formula & space group & case & measured & theory & result \\
\hline
VCu2Ge & I4/mmm & - & - & DFT (r2SCAN) & density of states within about 0.2 eV of the Fermi level 0.788 states/eV per atom; mean Fermi velocity 3.676 10⁵ m/s \\
ilmenite-type zinc metasilicate & - & uniaxial strain ∥ [0001]: +2.4% & - & MACE-MPA-0+D3(BJ) (machine-learned potential) & energy relative to the unstrained cell 4.117 meV/atom; uniaxial stress, positive in tension 5.951 GPa \\
Pb$_5$S$_2$Se$_2$Te & C2/m & uniaxial strain ∥ [010]: -2.25% & - & DFT (r2SCAN) & energy relative to the unstrained cell 6.298 meV/atom; uniaxial stress, positive in tension -3.138 GPa \\
C$_4$H$_{10}$ & P2$_1$/c & at a pressure of 3 GPa & - & HSE06+BSE & binding energy of the lowest direct exciton 1.656 eV; energy of the lowest bright exciton 7.960 eV; refractive index at 589 nm with excitons 1.707 \\
VMgF$_6$ & I4/mmm & - & - & DFT (LDA) & calculated band gap 0.00 eV \\
InSbSe & Cm & - & - & TM & hole mass (harmonic mean over directions) 0.590 m_e \\
chalcostibite copper antimony disulfide & Pnma & at a pressure of 3 GPa & CuSbS2 (Pnma): optical gap = 1.5 eV (surface oxidised to antimony oxide, optical measurements) & DFT-PBEsol & calculated band gap 0.57 eV \\
Cu$_3$Cr & Pmmn & (001) plane strained biaxially by -2% & - & PBEsol+DMFT & largest lasting moment of a d shell in the paramagnet 3.917 μB; largest instantaneous moment of a d shell 4.064 μB \\